First-principles data

a vacant Si site on the Si-terminated (101) facet of LaSi2 (structure type ThSi2) (surface reconstruction not considered) was studied in DFT (PBEsol) (remark: not checked against measurements; its lowest form is 2 × Si vacancy plus Si adatom; a lower form of the defect may exist; may not be converged with the cell's size; another, rearranged cut of this plane is lower; this ideal face wouldn't be stable in equilibrium), where its effective formation energy at 300 °C relative to the stoichiometric bulk crystal equals -0.40 eV. Within DFT (r2SCAN), the Mo vacancy on Mo/Si-terminated C11b MoSi2(110) (ideal cut) (remark: not checked against measurements; uses lower magnetic states in which it wasn't relaxed; this ideal face wouldn't be stable in equilibrium; may not be converged with the cell's size) is found to have an effective formation energy at 300 °C relative to the stoichiometric bulk crystal of -0.01 eV.